Calculated properties

According to PET-MAD-S 1.6 (machine-learned potential), monoclinic Rb2PbCd2Te4 in C2/m has a bulk modulus B0 of 19 GPa.

According to r2SCAN, hexagonal SiSn in P-6m2 (ε_biax = +0.8% in the (0001) plane) has a computed minimum direct energy gap of 0.283 eV.

At the PBEsol level, LiYOS in P4/nmm shows a computed energy gap of 2.92 eV.

At the r2SCAN level, orthorhombic Pb4GeSn3 in Cmm2 shows a lowest zone-center optical phonon frequency (negative if imaginary) of 13.60 cm-1.

According to PET-MAD-S 1.6+D3(BJ) (machine-learned potential), monoclinic HfSn2S5Se in Cm (-3% axial strain in the [001] direction) (remark: without LO-TO splitting) has a highest-frequency Γ mode without LO–TO splitting of 340 cm-1.

According to PBEsol, triclinic LiSrCuCl5F in P1 has a magnetic moment of 0.22 μB per atom.

At the PBEsol level, tetragonal ZrAlN2 in I41/amd shows an elastic stiffness c33 of 547.3 GPa, an elastic stiffness c44 of 154.2 GPa, an isotropic Poisson ratio (VRH) of 0.236, a polycrystalline longitudinal elastic wave velocity vl of 8.954 km s⁻¹, a polycrystalline shear wave velocity of 5.266 km s⁻¹ and an elastic Debye temperature θD of 796.9 K.

At the HSEsol level, trigonal Cd3HgS2Te2 in P3m1 shows a computed minimum direct energy gap of 0.457 eV and a hole eff. mass (directional harmonic avg.) of 0.193 m₀.